{"compound": "Na2BiNbO6", "space_group": "R3", "method": "SevenNet-l3i5+D3(BJ) (machine-learned potential)", "lowest zone-centre optic mode frequency (negative when imaginary) [cm-1]": 62.64}
{"compound": "MgPdO2", "space_group": "R-3m", "method": "r2SCAN meta-GGA", "lowest zone-centre optic mode frequency (negative when imaginary) [cm-1]": -190.7}